Calculations on an In atom (bonded to 5 O; 3.46 Å from the defect) at an O vacancy holding one H (charge -1; as H on metal; the missing O was bonded to 1 In and 2 Ga; nearest metals Ga at 1.6 Å, In at 2.1 Å, Ga at 2.5 Å, Zn at 3.4 Å and In at 3.5 Å) in InGaZnO4 (amorphous, low density, 5.53 g/cm³) with r2SCAN (remark: not checked against measurements; a learned potential made the glass; metals trap two of the electrons, and in HSE06 such forms are almost never as stable as charge +1; includes a lasting rearrangement of the glass; without the cell's charged background, about 0.2 eV higher per unit of positive charge; with the core hole its sign may differ) yield an initial-state In 1s core-level binding energy shift relative to the In average in the defect-free film of 0.13 eV and a change in the atom's initial-state In 1s binding energy on introducing the defect of -0.27 eV.